{"formula": "bilayer of α-In2Se3 (fourfold side up) on α-In2Se3 (fourfold side down) midway between AbBcA BaCcB and AbBcA CbAaC stacking", "case": "site order: bottom to top, uppercase = anion", "xc": "r2SCAN+rVV10", "remark": "not checked against measurements; a layer's own planes slip at some shifts, so it may keep its form only by symmetry", "energy referenced to the AbBcA BaCcB stacking order [meV per unit cell]": 21.91, "perpendicular distance between facing atomic planes of neighbouring layers [Å]": 3.210}